Calculated properties

r2SCAN+U+rVV10 predicts that the (012) facet of F$_{7}$HK$_{2}$Ti (P2$_{1}$/m) has a specific surface energy of 0.30 J/m².
r2SCAN+rVV10 predicts that the (110) facet of Ba$_{6}$OSb$_{3}$ (Cmc2$_{1}$) has a specific surface energy of 0.47 J/m².
r2SCAN+rVV10 predicts that the (11-20) facet of ordered In$_{0.25}$Ga$_{0.75}$Se (P6$_{3}$mc) has a specific surface energy of 0.78 J/m².
r2SCAN+rVV10 predicts that the (101) facet of ZnZr$_{2}$ (I4/mmm) has a specific surface energy of 2.04 J/m².
r2SCAN predicts that the (210) facet of half-Heusler PdSnTi has a specific surface energy of 1.72 J/m².
r2SCAN predicts that the (30-31) facet of AgPbY (P-62m) has a specific surface energy of 1.03 J/m².
r2SCAN predicts that the (10-11) facet of hexagonal Pt$_{2}$Si has a specific surface energy of 1.58 J/m².
r2SCAN predicts that the (101) surface of CaSi6N8 (Imm2) has a specific surface energy of 2.20 J/m².